| Formula | Space group | System | Functional | Remark | Result | lab value |
|---|---|---|---|---|---|---|
| Nb3Ir | Pm-3n | - | GGA-PBEsol | - | formation energy per atom -0.4 eV per atom | - |
| tetragonal Al$_{2}$GaInN$_{4}$ | I$\bar{4}$2m, No. 121 | - | PET-OMAD-S+D3(BJ) (machine-learned potential) | - | mean atomic volume 12 Å³ per atom | - |
| tetragonal W$_{3}$Nb | P4/mmm, No. 123 | - | PET-MAD-S 1.6 (machine-learned potential) | - | lowest Γ-point phonon frequency excluding acoustic modes (imaginary reported as negative) 130.2 cm-1 | - |
| hexagonal VSe | P6$_{3}$/mmc, No. 194 | - | GGA-PBEsol | not the ground state | theoretical density 6.497 g/cm³; ⟨d$_{NN}$⟩ 2.552 Å; a-axis lattice constant 3.650 Å; c-axis lattice parameter 5.757 Å; mean distance between the selenium site and the 6 closest atoms 2.552 Å | a = 3.59 Å (NiAs type) |
| 2H-AlP | - | - | GGA-PBEsol | - | formation energy per atom -0.6 eV per atom | AlP (F-43m): formation enthalpy -166.5 kJ/mol (single crystal, 298 K) |
| tetragonal NaHF$_{2}$ | I4/mcm, No. 140 | - | GGA-PBEsol | - | G$_{Hill}$ 20.51 GPa; E$_{VRH}$ 52.33 GPa; C11 79.42 GPa; C12 45.20 GPa; C13 11.02 GPa | - |
| cubic Mo$_{2}$GeSi | Fm$\bar{3}$m, No. 225 | keeping the Ru$_{2}$GeSi lattice | GGA-PBEsol | - | near-Fermi-level density of states (DOS, window half-width ≈ 0.2 eV) 1.027 states/eV per atom; mean carrier speed at the Fermi energy 4.787 10⁵ m/s; largest on-site spin moment 0.000 Bohr magnetons; direction-averaged Drude plasma frequency 8.388 eV; direction-averaged ρλ 4.068 10⁻¹⁶ Ω m² | - |
| T2-MgAl2C2 | P-3m1 | -3% uniaxial strain along [11-20] | LDA | - | theoretical direct band gap 2.697 eV | - |